NaLi2In4Rh5F30 (space group P-3) / r2SCAN / volume 13 Å³ per atom
Hf9Ta7N24(101) (space group C2) / r2SCAN / surface energy 1.8 J/m²
CaMg15Ge16AsN31 (space group P1) / HSE06 / theoretical band gap with spin-orbit coupling 3.18 eV
TiB4O2N4 (space group P-1) / HSE06 / theoretical least direct gap 2.00 eV